We ran GGA-PBEsol on Hf4ZnGaN2 (P-6m2) and found that its density of states within about 0.2 eV of the Fermi energy is 0.307 states/eV per atom. When Sc4AgZn2Al (C2/m) (C2/m order) is calculated with BEEF-vdW (remark: doubtful: it includes the strain energy of another functional's geometry), the ΔH_f is -0.35 eV/atom. When PdPtGe2S6 (Cm) (on the lattice of PdPtSi2S6) is calculated with r2SCAN+rVV10, the computed E_gap is 1.23 eV. We ran HSE on ZnHgCd4Te6 (No. 156) and found that its lattice constant a is 4.583 angstrom, its c is 22.62 angstrom, its density is 5.977 g/cm3, its mean nearest-neighbour (NN) spacing is 2.795 angstrom, its shortest bond length from Te to its first coordination sphere is 2.673 angstrom and its maximum first-shell bond length around tellurium is 2.846 angstrom.